## α-quartz SiO2, yttrium atom occupying a silicon lattice site (Y_Si), charge +1, spin 1, about C1 symmetry, nucleus: O with 1 Si at 1.67 Å and 1 Y at 2.38 Å, 2.84 Å from the atom with the most spin
HSE06 results
remark: a lower, rearranged state exists
oxygen-17 hyperfine interaction tensor eigenvalue closest to zero: 40.2 MHz
¹⁷O A-tensor eigenvalue of intermediate magnitude: 40.7 MHz
¹⁷O principal hyperfine coupling constant (largest in magnitude): -155 MHz
core-polarization contribution to the ¹⁷O isotropic hyperfine coupling constant: 54.4 MHz

## monoclinic HfO2, aluminum–nitrogen complex (Al_Hf–N_O), charge +3, spin 1/2, on the O site with 3 Hf at a mean 2.08 Å, about C1 symmetry, nucleus: O with 1 Al at 1.85 Å and 3 Hf at 2.19 to 2.26 Å, 2.61 Å from the atom with the most spin
HSE06 results
oxygen-17 hyperfine interaction tensor eigenvalue closest to zero: 0.00 MHz
¹⁷O A-tensor eigenvalue of intermediate magnitude: -0.08 MHz
¹⁷O principal hyperfine coupling constant (largest in magnitude): -6.74 MHz
core-polarization contribution to the ¹⁷O isotropic hyperfine coupling constant: 1.51 MHz